Simulation summary

Within r²SCAN, rhodium incorporated on the lithium sublattice (RhLi) in ferroelectric LiTaO₃ (remark: the spin is unsure) is found to have a Rh site-projected magnetic moment inside the PAW augmentation sphere, defect charge +5 of 1.30 Bohr magnetons, a Rh site-projected magnetic moment inside the PAW augmentation sphere, defect charge +4 of 1.07 Bohr magnetons, a Rh site-projected magnetic moment inside the PAW augmentation sphere, defect charge +3 of 0.66 Bohr magnetons and a Rh site-projected magnetic moment inside the PAW augmentation sphere, defect charge 0 of 1.67 Bohr magnetons.